{"compound": "cotunnite strontium difluoride", "system": "applied [001]–[010] shear of +1.2%", "method": "GGA-PBE", "mean NN distance [Å]": 2.489, "minimum distance from F to its nearest neighbors [Å]": 2.470, "maximum distance from F to its first-shell neighbors [Å]": 2.631}
{"compound": "α-trisilicon tetranitride", "system": "applied [11̄00]–[0001] shear of +4.5%", "method": "GGA-PBE", "mean NN distance [Å]": 1.738, "minimum distance from Si to its nearest neighbors [Å]": 1.722, "maximum distance from Si to its first-shell neighbors [Å]": 1.772}
{"compound": "NiBrCl", "space_group": "Cc", "system": "on the lattice of PdBrCl", "method": "rev-vdW-DF2", "mean NN distance [Å]": 2.240, "average distance from the Ni site to its 4 nearest neighbors [Å]": 2.260}
{"compound": "Sr2HfNbO6", "space_group": "P4/mmm", "system": "on the lattice of Ba2HfNbO6", "method": "GGA-PBEsol", "mean NN distance [Å]": 2.218, "average distance from the Sr site to its 12 nearest neighbors [Å]": 2.910}
{"compound": "Pb₂HfZrO₆", "space_group": "P4/mmm, No. 123", "system": "fixed Pb₂HfTiO₆ cell", "method": "GGA-PBEsol", "mean NN distance [Å]": 2.174, "average distance from the Zr site to its 6 nearest neighbors [Å]": 2.015}
{"compound": "SnSTe", "system": "2D sheet", "method": "GGA-PBEsol", "mean NN distance [Å]": 2.783, "out-of-plane distance between the outermost atoms [Å]": 3.990, "unit-cell edge length a [Å]": 3.570, "average distance from the Sn site to its 6 nearest neighbors [Å]": 2.887}
{"compound": "PtAgCuNi", "space_group": "Pmmm, No. 47", "system": "fixed PtAgCuAl cell", "method": "GGA-PBEsol", "mean NN distance [Å]": 2.636, "average distance from the Ni site to its 12 nearest neighbors [Å]": 2.723}
{"compound": "GeBi₂Se₂Te₂", "system": "2D sheet", "method": "rev-vdW-DF2", "mean NN distance [Å]": 2.914, "out-of-plane distance between the outermost atoms [Å]": 10.96, "unit-cell edge length a [Å]": 4.198, "average distance from the Bi site to its 6 nearest neighbors [Å]": 3.061}
{"compound": "VS2", "space_group": "P63mc", "system": "on the lattice of SnS2", "method": "rev-vdW-DF2", "mean NN distance [Å]": 2.463, "average distance from the V site to its 6 nearest neighbors [Å]": 2.463}
{"compound": "Bi₂SeTe₂", "system": "2D sheet", "method": "GGA-PBEsol", "mean NN distance [Å]": 3.001, "out-of-plane distance between the outermost atoms [Å]": 7.371, "unit-cell edge length a [Å]": 4.265, "average distance from the Bi site to its 6 nearest neighbors [Å]": 3.082}
{"compound": "ordered Hf₀.₅Zr₀.₅S₂", "system": "2D sheet, ε_yy = +3%, other strain components zero, y in-plane and ⊥ shortest lattice vector", "method": "GGA-PBE", "mean NN distance [Å]": 2.569, "out-of-plane distance between the outermost atoms [Å]": 2.845, "minimum distance from Zr to its nearest neighbors [Å]": 2.576, "maximum distance from Zr to its first-shell neighbors [Å]": 2.606}
{"compound": "dinickel silicide", "space_group": "P6₃/mmc, No. 194", "system": "fixed Ni₂Ge cell", "method": "r²SCAN", "mean NN distance [Å]": 2.371, "average distance from the Si site to its 11 nearest neighbors [Å]": 2.513}
{"compound": "HfTiO4", "space_group": "Pc", "system": "+1.5% uniaxial strain along [001], other dimensions held", "method": "r²SCAN", "mean NN distance [Å]": 1.930, "minimum distance from Hf to its nearest neighbors [Å]": 2.051, "maximum distance from Hf to its first-shell neighbors [Å]": 2.416}
{"compound": "WSeTe", "system": "2D sheet, ε_biax = +3% in plane", "method": "GGA-PBE", "mean NN distance [Å]": 2.640, "out-of-plane distance between the outermost atoms [Å]": 3.419, "minimum distance from W to its nearest neighbors [Å]": 2.588, "maximum distance from W to its first-shell neighbors [Å]": 2.744}
{"compound": "SnGeSi", "space_group": "P3m1, No. 156", "system": "under uniaxial strain of +2.4% in the [0001] direction, other dimensions fixed", "method": "r²SCAN", "mean NN distance [Å]": 2.551, "minimum distance from Ge to its nearest neighbors [Å]": 2.497, "maximum distance from Ge to its first-shell neighbors [Å]": 2.608}
{"compound": "Si₃Ge₂Sn", "space_group": "P3m1, No. 156", "system": "(101̄0) biaxial strain, ε_∥ = +2.4%, ε_⊥ = 0", "method": "GGA-PBEsol", "mean NN distance [Å]": 2.461, "minimum distance from Ge to its nearest neighbors [Å]": 2.462, "maximum distance from Ge to its first-shell neighbors [Å]": 2.583}
{"compound": "CaMg₄Sc", "space_group": "F4̄3m, No. 216", "system": "fixed CaMg₄Y cell", "method": "GGA-PBEsol", "mean NN distance [Å]": 3.193, "average distance from the Sc site to its 16 nearest neighbors [Å]": 3.593}
{"compound": "WMoB4", "space_group": "R-3m", "system": "+1.5% biaxial strain in the (10-10) plane, other dimensions held", "method": "GGA-PBEsol", "mean NN distance [Å]": 1.941, "minimum distance from W to its nearest neighbors [Å]": 2.230, "maximum distance from W to its first-shell neighbors [Å]": 2.407}
{"compound": "NbMoN₂", "space_group": "P3̄m1, No. 164", "system": "(0001) biaxial strain, ε_∥ = +2%, ε_⊥ = 0", "method": "r²SCAN", "mean NN distance [Å]": 2.221, "minimum distance from N to its nearest neighbors [Å]": 2.213, "maximum distance from N to its first-shell neighbors [Å]": 2.243}
{"compound": "TaW6Mo", "space_group": "P2/m", "system": "+2% biaxial strain in the (001) plane, other dimensions held", "method": "GGA-PBEsol", "mean NN distance [Å]": 2.730, "minimum distance from Ta to its nearest neighbors [Å]": 2.782, "maximum distance from Ta to its first-shell neighbors [Å]": 2.799}
{"compound": "TiSiC₂", "space_group": "P3m1, No. 156", "system": "under uniaxial strain of +1% in the [0001] direction, other dimensions fixed", "method": "GGA-PBEsol", "mean NN distance [Å]": 1.919, "minimum distance from C to its nearest neighbors [Å]": 1.887, "maximum distance from C to its first-shell neighbors [Å]": 2.116}
{"compound": "La₃ReO₈", "space_group": "Cmcm, No. 63", "system": "applied [010]–[100] shear of +2.25%", "method": "GGA-PBEsol", "mean NN distance [Å]": 2.073, "minimum distance from Re to its nearest neighbors [Å]": 1.840, "maximum distance from Re to its first-shell neighbors [Å]": 1.951}
{"compound": "PtSe2", "system": "sheet, +1.2% uniaxial strain in its plane, at right angles to a shortest lattice vector", "method": "GGA-PBEsol", "mean NN distance [Å]": 2.500, "out-of-plane distance between the outermost atoms [Å]": 2.574, "minimum distance from Pt to its nearest neighbors [Å]": 2.500, "maximum distance from Pt to its first-shell neighbors [Å]": 2.507, "in-plane transverse strain [%]": -0.330}
{"compound": "Ta₂NbVO₁₀", "space_group": "Pm, No. 6", "system": "(001) biaxial strain, ε_∥ = -2.4%, ε_⊥ = 0", "method": "r²SCAN", "mean NN distance [Å]": 1.828, "minimum distance from V to its nearest neighbors [Å]": 1.605, "maximum distance from V to its first-shell neighbors [Å]": 2.022}